First-principles data

Task: estimate the transition-state theory with Eckart tunneling on ωB97M-V//ωB97X-D3(BJ) result for the gas-phase formation of TiHCl3 and Si(CH3)4 from Ti(CH3)Cl3 and SiH(CH3)3 via ligand exchange (remark: not checked against measurements).
Answer: log10 P_rxn (per collision, T = 100 °C, high-pressure limit) -23.8, log10 P_rxn (per collision, T = 200 °C, high-pressure limit) -20.2, log10 P_rxn (per collision, T = 300 °C, high-pressure limit) -17.8 and log10 P_rxn (per collision, T = 400 °C, high-pressure limit) -16.1